First-principles data

1. polar orthorhombic (Pca21) ZrO2 with Ge on 3.12% of the cation sites and Ce on 3.12% of the cation sites, stress-free, one quasi-random Zr30GeCeO64 cell, single domain, axis 1 the long one and 3 along the polarization as counted from fluorite: HSE06 (remark: not checked against measurements) elastic modulus C11 310 GPa, elastic modulus C22 391 GPa, elastic modulus C33 393 GPa, elastic modulus C23 132 GPa, elastic modulus C13 92 GPa, elastic modulus C12 120 GPa
2. Y,W-codoped polar orthorhombic Hf₀.₅Zr₀.₅O₂ (Pca2₁) with 6.25% Y and 3.12% W on the cation sites, fully relaxed, one Zr₁₅Hf₁₄Y₂WO₆₄ special quasirandom structure (SQS), single-domain, x_1 along the long axis and x_3 along P, with P referenced to fluorite: LDA (remark: not checked against measurements) elastic modulus C11 397 GPa, elastic modulus C22 393 GPa, elastic modulus C33 375 GPa, elastic modulus C23 134 GPa, elastic modulus C13 128 GPa, elastic modulus C12 162 GPa
3. Ca,W-codoped polar orthorhombic HfO₂ (Pca2₁) with 3.12% Ca and 3.12% W on the cation sites, fully relaxed, one Hf₃₀CaWO₆₄ special quasirandom structure (SQS), single-domain, x_1 along the long axis and x_3 along P, with P referenced to fluorite: r2SCAN+rVV10 (remark: not checked against measurements) elastic modulus C11 380 GPa, elastic modulus C22 402 GPa, elastic modulus C33 390 GPa, elastic modulus C23 130 GPa, elastic modulus C13 110 GPa, elastic modulus C12 146 GPa
4. hexagonal wurtzite Zn₀.₆₇Mg₀.₃₃O with 4.17% anion-site Se doping, cell and ions relaxed to zero stress, one Zn₃₂Mg₁₆O₄₆Se₂ SQS cell, single ferroelectric domain: r2SCAN+rVV10 (remark: not checked against measurements) elastic modulus C11 199 GPa, elastic modulus C12 117 GPa, elastic modulus C13 104 GPa, elastic modulus C33 186 GPa, elastic modulus C44 42 GPa
5. polar orthorhombic (Pca21) ZrO2 with Sc on 12.5% of the cation sites and W on 6.25% of the cation sites, stress-free, one quasi-random Zr26Sc4W2O64 cell, single domain, axis 1 the long one and 3 along the polarization as counted from fluorite: r2SCAN (remark: not checked against measurements) elastic modulus C11 287 GPa, elastic modulus C22 353 GPa, elastic modulus C33 360 GPa, elastic modulus C23 111 GPa, elastic modulus C13 74 GPa, elastic modulus C12 101 GPa
6. polar orthorhombic (Pca21) Hf0.25Zr0.75O2 with Ca on 6.25% of the cation sites and compensating vacancies on 3.12% of the O sites, stress-free, one quasi-random Zr23Hf7Ca2O62 cell, single domain, axis 1 the long one and 3 along the polarization as counted from fluorite: LDA (remark: not checked against measurements) elastic modulus C11 367 GPa, elastic modulus C22 370 GPa, elastic modulus C33 371 GPa, elastic modulus C23 132 GPa, elastic modulus C13 132 GPa, elastic modulus C12 160 GPa
7. polar orthorhombic (Pca21) ZrO2 with Sn on 6.25% of the cation sites, (001) film at +2% biaxial strain, one quasi-random Zr30Sn2O64 cell, single domain, axis 1 the long one and 3 along the polarization as counted from fluorite: r2SCAN (remark: not checked against measurements) elastic modulus C11 174 GPa, elastic modulus C22 348 GPa, elastic modulus C33 342 GPa, elastic modulus C23 105 GPa, elastic modulus C13 42 GPa, elastic modulus C12 45 GPa
8. (Zn, Sn)-codoped w-GaN with Zn on 25% and Sn on 25% of cation sites, cell and ions relaxed to zero stress, one Ga₂₄Zn₁₂Sn₁₂N₄₈ SQS cell, single ferroelectric domain: HSE06 (remark: not checked against measurements) elastic modulus C11 295 GPa, elastic modulus C12 118 GPa, elastic modulus C13 92 GPa, elastic modulus C33 318 GPa, elastic modulus C44 78 GPa
9. wurtzite Zn0.67Mg0.33O with Sr on 16.7% of the cation sites, stress-free, one quasi-random Zn24Mg16Sr8O48 cell, single domain: HSE06 (remark: not checked against measurements) elastic modulus C11 158 GPa, elastic modulus C12 93 GPa, elastic modulus C13 84 GPa, elastic modulus C33 151 GPa, elastic modulus C44 38 GPa
10. wurtzite-type ZnO containing Y at 4.17% of cation sites and charge-balancing cation vacancies at 2.08% of cation sites, cell and ions relaxed to zero stress, one Zn₄₅Y₂O₄₈ SQS cell, single ferroelectric domain: r2SCAN (remark: not checked against measurements) elastic modulus C11 192 GPa, elastic modulus C12 117 GPa, elastic modulus C13 102 GPa, elastic modulus C33 207 GPa, elastic modulus C44 37 GPa
11. Ba,Nb-codoped polar orthorhombic ZrO₂ (Pca2₁) with 6.25% Ba and 12.5% Nb on the cation sites, fully relaxed, one Zr₂₆Nb₄Ba₂O₆₄ special quasirandom structure (SQS), single-domain, x_1 along the long axis and x_3 along P, with P referenced to fluorite: r2SCAN (remark: not checked against measurements) elastic modulus C11 252 GPa, elastic modulus C22 314 GPa, elastic modulus C33 305 GPa, elastic modulus C23 100 GPa, elastic modulus C13 67 GPa, elastic modulus C12 91 GPa
12. ZrO₂ in the polar orthorhombic (Pca2₁) phase with anion-site C (1.56%) and compensating vacancies on 1.56% of the O sites, stress-free Zr₃₂CO₆₂ cell, monodomain, 1 = long axis, 3 = polarization direction with fluorite as the nonpolar reference: LDA (remark: not checked against measurements) elastic modulus C11 384 GPa, elastic modulus C22 410 GPa, elastic modulus C33 402 GPa, elastic modulus C23 144 GPa, elastic modulus C13 133 GPa, elastic modulus C12 162 GPa
13. polar o-ZrO₂ with 6.25% of the cations replaced by Nd and 1.56% of the O sites left vacant as compensation, (111) thin film under -2% epitaxial strain, equal biaxial, one Zr₃₀Nd₂O₆₃ SQS supercell, single-domain, Cartesian 1 along the longest lattice vector of the polar cell, 3 along +P with fluorite as the zero of polarization: r2SCAN (remark: not checked against measurements) elastic modulus C11 365 GPa, elastic modulus C22 384 GPa, elastic modulus C33 385 GPa, elastic modulus C23 135 GPa, elastic modulus C13 125 GPa, elastic modulus C12 154 GPa
14. Ca,Ta-codoped polar orthorhombic ZrO₂ (Pca2₁) with 6.25% Ca and 12.5% Ta on the cation sites, fully relaxed, one Zr₂₆Ta₄Ca₂O₆₄ special quasirandom structure (SQS), single-domain, x_1 along the long axis and x_3 along P, with P referenced to fluorite: PBEsol (remark: not checked against measurements) elastic modulus C11 330 GPa, elastic modulus C22 363 GPa, elastic modulus C33 361 GPa, elastic modulus C23 127 GPa, elastic modulus C13 110 GPa, elastic modulus C12 132 GPa
15. wurtzite ZnS alloyed with Ca at 8.33% of the cation sites, cell and ions relaxed to zero stress, one Zn₄₄Ca₄S₄₈ SQS cell, single ferroelectric domain: LDA (remark: not checked against measurements) elastic modulus C11 121 GPa, elastic modulus C12 65 GPa, elastic modulus C13 54 GPa, elastic modulus C33 117 GPa, elastic modulus C44 26 GPa
16. (Ca, Zr)-codoped w-GaN with Ca on 16.7% and Zr on 16.7% of cation sites, (0001) layer biaxially strained by 0%, one quasi-random Ga₃₂Ca₈Zr₈N₄₈ structure, one polar domain: PBEsol (remark: not checked against measurements) elastic modulus C11 231 GPa, elastic modulus C12 119 GPa, elastic modulus C13 108 GPa, elastic modulus C33 204 GPa, elastic modulus C44 61 GPa